Computed values

Formula  System  Functional  Remark  Result
wurtzite aluminum nitride  B(Al)–Si(Al) pair, in the q = -1 charge state  r2SCAN meta-GGA  -  Bader charge of Al (one atom 4.1 Å from the defect's centre) 2.38 e; Bader charge of N (one atom 4.2 Å from the defect's centre) -2.40 e; Bader charge of N (one atom 4.7 Å from the defect's centre) -2.40 e; Bader charge of N (one atom 4.8 Å from the defect's centre) -2.41 e
fluorine-terminated alpha-Al₂O₃(0001) with 15.3 bridging fluorine atoms per square nanometer  surface Al atom (bonded to 2 F and 3 O, and to C of the adsorbate; 0.8 Å below the adsorbate-free surface's top heavy atom) beside reacted CH2 (turned into CH2F (with F from the slab, on Al)), surface concentration Γ = 0.73 nm⁻²  r2SCAN on r2SCAN+rVV10 geometries  other products may be lower  Bader charge of Al (ground state) 2.49 e; Bader charge of Al (with the core hole, counting its charge) 2.85 e